First-principles data

PbAs2O6 (P2_1/m); r2SCAN; D_calc 6.35 g/cm^3; energy above the convex hull of competing phases 72 meV/atom; E_coh 4.17 eV/atom; vs experimental value: PbAs2O6 (P-31m): density 6.42 g/cm³ (288 K, specific gravity 15/15 C, crystalline salt)
scandium titanium carbide Sc6Ti21C26 (Fm-3m), (100) slab; r2SCAN; specific surface energy 1.6 J m-2
Pd-Au-Hg compound Pd4AuHg3 (P4/mmm); r2SCAN; D_calc 14.83 g/cm^3; energy above the convex hull of competing phases -4 meV/atom; E_coh 2.88 eV/atom; total DOS at the Fermi energy 0.26 per eV per atom
cobalt gallium antimonide Co5Ga4Sb2 (C2/m); r2SCAN; E_f -0.1 eV/atom
mercury aluminum tin oxide HgAl16Sn7O32 (Pm); r2SCANh; E_f -2.6 eV/atom
In2O3 (C2/m); r2SCAN; E_f -1.8 eV/atom; vs experimental value: In2O3 (cubic, Ia-3): formation enthalpy -925.79 kJ/mol, or -1.919 eV/atom (298.15 K)
GdSn2TaV8O28 (Pc); r2SCAN (remark: the magnetic order is undecided); net spin moment 0.2 μ_B/atom
Nd-Ir-Ag compound Nd2IrAg (P2_1/m); r2SCAN; bulk elastic modulus 65 GPa
AgAuInGaO4 (Pmma); HSE06; calculated bandgap energy 1.4 eV
Na4P2Se6 (C2/m); the study of doping limits (r2SCAN+rVV10, against HSE06's band edges); E_pin(p-type) − E_VBM 0.73 eV
Sc-Ni-Pd-Pt compound ScNiPd4Pt8 (P-1); r2SCAN; volume per atom 15 Å³ per atom
lithium titanium tantalum nitride LiTiTa3N5 (Pmm2), (001) slab; r2SCAN; specific surface energy 2.2 J m-2
GeSi7 (R-3m); HSE06; calculated lowest direct bandgap 1.07 eV; calculated band gap including spin-orbit coupling 1.04 eV
Sc3Ti2Pt3 (P63/mcm); r2SCAN; E_f -1.0 eV/atom
vanadium mercury carbide V2Hg2C (P-3m1), (0001) slab; r2SCAN; electron work function 4.7 eV
cobalt manganese nitride CoMnN2 (I-42d), (110) slab; r2SCAN; specific surface energy 1.6 J m-2
Cd4AlCrO(BF4)4F11 (P1); r2SCAN+rVV10; E_f -2.8 eV/atom
sodium molybdenum selenide NaMo3Se3 (P6_3/mmc); r2SCAN+rVV10; net spin moment 0.0 μ_B/atom
strontium ruthenium oxide SrRu2O6 (P-31m); r2SCAN; volume per atom 14 Å³ per atom
Ca3ScAlSiS8 (P2_1/m); r2SCAN; net spin moment 0.0 μ_B/atom
ScTaGe (P-62m), (10-12) surface; r2SCAN; specific surface energy 2.0 J m-2
lanthanum tantalum oxide LaTaO4 (C2/c); r2SCAN, of the electrons alone, at long wavelengths; Δn 0.104; index of refraction 2.079
Cu2AlBS4 (I-4); HSE06; minimum site-exchange energy of two unlike atoms 0.49 eV
Be2BPN4 (Pmn2_1); r2SCAN+rVV10; D_calc 3.34 g/cm^3; E_coh 5.82 eV/atom